Within r2SCAN, Li5MgSiP (P-6m2, No. 187) is found to have a magnetization M of 0.00 Bohr magnetons per atom.

Ba2PtGa (R3m, No. 160) was studied in r2SCAN, where its magnetization M equals 0.18 Bohr magnetons per atom.

Within r2SCAN, LaPtGe (P-6m2, No. 187) is found to have a magnetization M of 0.00 Bohr magnetons per atom.

CuNi4O5 (I4/m) was studied in r2SCAN, where its magnetization M equals 0.00 Bohr magnetons per atom.

Li2SrSn2Te4 (R-3m, No. 166) was studied in r2SCAN, where its magnetization M equals 0.00 Bohr magnetons per atom.

Within r2SCAN+rVV10, Cs4ZnGe3Cl12 (Cm, No. 8) is found to have a magnetization M of 0.00 Bohr magnetons per atom.

Within r2SCAN, MgTaOs2 (Fm-3m) is found to have a magnetization M of 0.00 Bohr magnetons per atom.

YMg2 (Fd-3m, No. 227) was studied in r2SCAN, where its magnetization M equals 0.00 Bohr magnetons per atom.

Within r2SCAN+rVV10, Na2AuSb (Cmcm) is found to have a magnetization M of 0.00 Bohr magnetons per atom.

CsCu2S2 (Pnnm, No. 58) was studied in r2SCAN+rVV10, where its magnetization M equals 0.00 Bohr magnetons per atom.

Within r2SCAN+D4, HgAsO3 (P-31m, No. 162) is found to have a magnetization M of 0.00 Bohr magnetons per atom.

YNiF7 (P312) was studied in r2SCAN+U, where its magnetization M equals 0.00 Bohr magnetons per atom.

W2TcSbSe5 (Cm, No. 8) was studied in optB86b-vdW, where its magnetization M equals 0.00 Bohr magnetons per atom.

NiAs-type CuSn (P63/mmc, No. 194) was studied in r2SCAN, where its magnetization M equals 0.00 Bohr magnetons per atom.

ScIr2BeB (I4mm) was studied in r2SCAN, where its magnetization M equals 0.00 Bohr magnetons per atom.

CaPtP (P-6m2, No. 187) was studied in PBEsol, where its magnetization M equals 0.00 Bohr magnetons per atom.